- Ir(SO4)2 (space group C2/m): r2SCAN+rVV10 (remark: In frozen waves, with the same functional and other k-points, the mode nearest to the one at 432i cm⁻¹ lies at 364i, so that frequency is doubtful) percentage lattice strain Δa/a at 1% volume dilatation 0.48, percentage b-axis strain at 1% volumetric strain 0.48, relative change in cell parameter c (%) for a relative volume change of 1% 0.02